At the B3LYP-D4/C-PCM with 12 explicit outer waters level, [Ga(C<sub>3</sub>H<sub>5</sub>O<sub>3</sub>)(H<sub>2</sub>O)<sub>4</sub>]²⁺ in aqueous solution (octahedral, singlet, ligand bound by 1 alcohol OH and 1 carboxyl O, protonated at coordinated alcohol O; ligand, in any protonation state: L-lactate) shows an avg. d(Ga–O_carboxyl) of 1.971 Å, a mean bond length from Ga to the ligand's alcohol OH of 2.003 Å, an average Ga–OH₂ bond length of 2.001 Å, a number of solute–outer water hydrogen bonds with the solute as donor of 9 and a count of accepted hydrogen bonds from outer-sphere water of 4.
According to B3LYP-D4/C-PCM with 12 explicit outer waters, [Ga(C<sub>4</sub>H<sub>5</sub>NO<sub>4</sub>)(H<sub>2</sub>O)<sub>3</sub>]⁺(aq) (octahedral, singlet, ligand bound by 1 amine N and 2 carboxyl O; ligand, in any protonation state: L-aspartate) has an avg. d(Ga–O_carboxyl) of 1.994 Å, a mean gallium–amine nitrogen bond length of 2.041 Å, an average Ga–OH₂ bond length of 2.012 Å, a number of solute–outer water hydrogen bonds with the solute as donor of 8 and a count of accepted hydrogen bonds from outer-sphere water of 4.
At the B3LYP-D4/C-PCM with 12 explicit outer waters level, [Ga(C<sub>3</sub>H<sub>3</sub>O<sub>4</sub>)(H<sub>2</sub>O)<sub>5</sub>]²⁺ in aqueous solution (octahedral, singlet, ligand bound by 1 carboxyl O, protonated at carboxyl O; ligand, in any protonation state: malonate) shows an avg. d(Ga–O_carboxyl) of 1.972 Å, an average Ga–OH₂ bond length of 2.001 Å, a number of solute–outer water hydrogen bonds with the solute as donor of 9 and a count of accepted hydrogen bonds from outer-sphere water of 2.
At the B3LYP-D4/C-PCM with 12 explicit outer waters level, the water-solvated [Ga(C<sub>3</sub>H<sub>2</sub>O<sub>4</sub>)(OH)(H<sub>2</sub>O)<sub>3</sub>] complex (octahedral, singlet, ligand bound by 2 carboxyl O; ligand, in any protonation state: malonate) shows an avg. d(Ga–O_carboxyl) of 1.982 Å, an average Ga–O(hydroxide) bond length of 1.910 Å, an average Ga–OH₂ bond length of 2.041 Å, a number of solute–outer water hydrogen bonds with the solute as donor of 6 and a count of accepted hydrogen bonds from outer-sphere water of 5.